{"compound": "amorphous In-Ga-Zn oxide (In:Ga:Zn = 2:3:1)", "system": "Ga atom (bonded to 4 O; to 5 O without the defect; 3.42 Å from the defect) at an O vacancy (charge +2; the missing O was bonded to 1 In and 2 Ga; nearest metals Ga at 2.4 Å, In at 2.5 Å, Ga at 3.4 Å, In at 3.4 Å and Ga at 3.4 Å)", "method": "LAK on r2SCAN geometries", "remark": "such values missed their lab check; a learned potential made the glass; includes a lasting rearrangement of the glass; the sign means little, as η is near 1", "⁷¹Ga quadrupolar coupling constant C_Q [MHz]": -11.6}
{"compound": "amorphous mixed oxide of indium, gallium and zinc in the atomic proportions 5:1:6", "system": "Ga atom (bonded to 4 O; 2.71 Å from the defect) at interstitial H (charge +1; as a hydroxyl; nearest metals In at 2.5 Å, In at 2.6 Å, In at 2.7 Å, Ga at 2.7 Å and Zn at 3.0 Å)", "method": "r²SCAN", "remark": "such values missed their lab check; a learned potential made the glass; the sign means little, as η is near 1", "⁷¹Ga quadrupolar coupling constant C_Q [MHz]": 17.1, "ηQ": 0.90}
{"compound": "amorphous Ga-Zn oxide (Ga:Zn = 5:1)", "system": "Ga atom (neighbours O at 1.81, 1.85 and 1.95 Å; H at 1.55 Å; nearest metal Ga at 2.73 Å; 1.55 Å from the defect) at an O vacancy holding one H (charge +1; as H on metal; the missing O was bonded to 3 Ga; nearest metals Ga at 1.6 Å, Ga at 2.0 Å, Ga at 3.0 Å, Ga at 3.1 Å and Zn at 3.3 Å)", "method": "LAK on r2SCAN geometries", "remark": "such values missed their lab check; a learned potential made the glass; includes a lasting rearrangement of the glass", "⁷¹Ga quadrupolar coupling constant C_Q [MHz]": 31.0, "ηQ": 0.82}
{"compound": "amorphous indium-gallium oxide (1:2 In:Ga)", "system": "Ga atom (bonded to 4 O at 1.76 to 1.95 Å), sample 4, generated by quenching, no defect introduced", "method": "HSE06 on r2SCAN geometries", "remark": "such values missed their lab check; a learned potential made the glass", "⁷¹Ga quadrupolar coupling constant C_Q [MHz]": 24.0}
{"compound": "amorphous mixed oxide of indium, gallium and zinc in the atomic proportions 1:4:1", "system": "Ga atom (bonded to 4 O; 3.86 Å from the defect) at an O vacancy holding one H (charge -1; as H on metal; the missing O was bonded to 2 Ga and 1 Zn; nearest metals Zn at 1.6 Å, Ga at 1.7 Å, Ga at 1.9 Å, Ga at 3.2 Å and Ga at 3.2 Å)", "method": "r²SCAN", "remark": "such values missed their lab check; a learned potential made the glass; metals trap two of the electrons, and in HSE06 such forms are almost never as stable as charge +1; the sign means little, as η is near 1", "⁷¹Ga quadrupolar coupling constant C_Q [MHz]": -9.5, "ηQ": 0.98}
{"compound": "amorphous Ga2O3", "system": "Ga atom (neighbours O at 1.83, 1.85, 1.86, 1.93 and 2.31 Å; nearest metal Ga at 2.94 Å; 1.93 Å from the defect) at an O vacancy (charge +2; the missing O was bonded to 3 Ga; nearest metals Ga at 1.9 Å, Ga at 2.2 Å, Ga at 2.9 Å, Ga at 3.0 Å and Ga at 3.2 Å)", "method": "LAK on r2SCAN geometries", "remark": "such values missed their lab check; a learned potential made the glass; includes a lasting rearrangement of the glass", "⁷¹Ga quadrupolar coupling constant C_Q [MHz]": 19.2, "ηQ": 0.63}
{"compound": "amorphous indium-gallium oxide (1:5 In:Ga)", "system": "Ga atom (bonded to 4 O at 1.81 to 1.86 Å), sample 5, generated by quenching, no defect introduced", "method": "HSE06 on r2SCAN geometries", "remark": "such values missed their lab check; a learned potential made the glass; the sign means little, as η is near 1", "⁷¹Ga quadrupolar coupling constant C_Q [MHz]": -21.1}
{"compound": "amorphous In-Ga-Zn oxide (In:Ga:Zn = 1:3:6)", "system": "Ga atom (bonded to 4 O; 3.56 Å from the defect) at interstitial H (charge -1; as H on metal; nearest metals Zn at 1.7 Å, Zn at 1.7 Å, Zn at 3.1 Å, Zn at 3.1 Å and Zn at 3.3 Å)", "method": "LAK on r2SCAN geometries", "remark": "such values missed their lab check; a learned potential made the glass; usually not the lowest form at this charge", "⁷¹Ga quadrupolar coupling constant C_Q [MHz]": 18.1}
{"compound": "amorphous mixed oxide of indium, gallium and zinc in the atomic proportions 1:2:1", "system": "Ga atom (neighbours O at 1.91, 1.92, 1.94 and 2.02 Å; H at 1.60 Å; nearest metal Ga at 2.93 Å; 1.6 Å from the defect) at an O vacancy holding one H (charge -1; as H on metal; the missing O was bonded to 1 In and 2 Ga; nearest metals Ga at 1.7 Å, Ga at 2.1 Å, Ga at 2.5 Å, In at 3.2 Å and In at 3.4 Å)", "method": "LAK on r2SCAN geometries", "remark": "such values missed their lab check; a learned potential made the glass; metals trap two of the electrons, and in HSE06 such forms are almost never as stable as charge +1; includes a lasting rearrangement of the glass", "⁷¹Ga quadrupolar coupling constant C_Q [MHz]": 7.9, "ηQ": 0.83}
{"compound": "amorphous gallium-zinc oxide (1:1 Ga:Zn)", "system": "Ga atom (bonded to 5 O at 1.88 to 2.02 Å), sample 3, generated by quenching, no defect introduced", "method": "HSE06 on r2SCAN geometries", "remark": "such values missed their lab check; a learned potential made the glass", "⁷¹Ga quadrupolar coupling constant C_Q [MHz]": -24.3}
{"compound": "amorphous gallium-zinc oxide (1:2 Ga:Zn)", "system": "Ga atom (bonded to 4 O; to 5 O without the defect; 2.24 Å from the defect) at an O vacancy (charge +2; the missing O was bonded to 2 Ga and 2 Zn; nearest metals Zn at 2.1 Å, Ga at 2.2 Å, Ga at 2.5 Å, Zn at 2.6 Å and Zn at 3.1 Å)", "method": "r²SCAN", "remark": "such values missed their lab check; a learned potential made the glass; includes a lasting rearrangement of the glass", "⁷¹Ga quadrupolar coupling constant C_Q [MHz]": 21.7, "ηQ": 0.85}
{"compound": "amorphous mixed oxide of indium, gallium and zinc in the atomic proportions 4:1:1", "system": "Ga atom (bonded to 5 O; 3.86 Å from the defect) at interstitial H (charge -1; as a hydroxyl; nearest metals In at 2.6 Å, In at 2.6 Å, In at 2.7 Å, Ga at 3.1 Å and In at 3.1 Å)", "method": "LAK on r2SCAN geometries", "remark": "such values missed their lab check; a learned potential made the glass; metals trap two of the electrons, and in HSE06 such forms are almost never as stable as charge +1; includes a lasting rearrangement of the glass", "⁷¹Ga quadrupolar coupling constant C_Q [MHz]": 16.8}
{"compound": "amorphous indium-gallium oxide (2:1 In:Ga)", "system": "Ga atom (bonded to 5 O; 3.47 Å from the defect) at an O vacancy (charge 0; the missing O was bonded to 2 In and 1 Ga; nearest metals Ga at 1.6 Å, In at 2.0 Å, In at 2.6 Å, In at 3.1 Å and In at 3.4 Å)", "method": "LAK on r2SCAN geometries", "remark": "such values missed their lab check; a learned potential made the glass", "⁷¹Ga quadrupolar coupling constant C_Q [MHz]": -10.1}
{"compound": "amorphous In-Ga oxide (In:Ga = 1:1)", "system": "Ga atom (bonded to 4 O; 3.59 Å from the defect) at an O vacancy with one H 2.5 Å away (charge -1; as H on metal; the missing O was bonded to 3 In; the metals nearest to the vacant site are In at 1.6 Å, In at 1.9 Å, In at 2.2 Å, Ga at 3.2 Å and In at 3.5 Å)", "method": "LAK on r2SCAN geometries", "remark": "such values missed their lab check; a learned potential made the glass; metals trap two of the electrons, and in HSE06 such forms are almost never as stable as charge +1", "⁷¹Ga quadrupolar coupling constant C_Q [MHz]": -14.1}
{"compound": "amorphous mixed oxide of indium, gallium and zinc in the atomic proportions 1:3:2", "system": "Ga atom (bonded to 4 O; 3.42 Å from the defect) at interstitial H (charge -1; as H on metal; nearest metals In at 1.9 Å, Ga at 1.9 Å, Zn at 2.0 Å, Ga at 3.1 Å and Ga at 3.3 Å)", "method": "LAK on r2SCAN geometries", "remark": "such values missed their lab check; a learned potential made the glass; usually not the lowest form at this charge", "⁷¹Ga quadrupolar coupling constant C_Q [MHz]": -17.1}
{"compound": "amorphous gallium-zinc oxide (2:1 Ga:Zn)", "system": "Ga atom (bonded to 4 O; 3.34 Å from the defect) at an O vacancy with two H 3.4 and 5.8 Å away (charge +2; as one H on metal and a hydroxyl; the missing O was bonded to 2 Ga and 1 Zn; the metals nearest to the vacant site are Ga at 1.7 Å, Ga at 2.0 Å, Zn at 2.2 Å, Ga at 3.3 Å and Zn at 3.4 Å)", "method": "HSE06 on r2SCAN geometries", "remark": "such values missed their lab check; a learned potential made the glass; includes a lasting rearrangement of the glass; the sign means little, as η is near 1", "⁷¹Ga quadrupolar coupling constant C_Q [MHz]": 17.9}
{"compound": "amorphous mixed oxide of indium, gallium and zinc in the atomic proportions 3:2:1", "system": "Ga atom (bonded to 4 O; to 5 O without the defect; 3.30 Å from the defect) at interstitial H (charge -1; as a hydroxyl; nearest metals Ga at 2.3 Å, Ga at 2.5 Å, In at 2.6 Å, In at 3.1 Å and In at 3.2 Å)", "method": "r²SCAN", "remark": "such values missed their lab check; a learned potential made the glass; metals trap two of the electrons, and in HSE06 such forms are almost never as stable as charge +1; includes a lasting rearrangement of the glass", "⁷¹Ga quadrupolar coupling constant C_Q [MHz]": -17.4, "ηQ": 0.28}
{"compound": "amorphous In-Ga-Zn oxide (In:Ga:Zn = 10:1:1)", "system": "Ga atom (bonded to 4 O; 3.32 Å from the defect) at interstitial H (charge -1; as H on metal; nearest metals In at 1.8 Å, Zn at 2.7 Å, In at 2.9 Å, In at 3.3 Å and Ga at 3.3 Å)", "method": "HSE06 on r2SCAN geometries", "remark": "such values missed their lab check; a learned potential made the glass; the structure isn't a minimum in HSE06; usually not the lowest form at this charge", "⁷¹Ga quadrupolar coupling constant C_Q [MHz]": 13.4}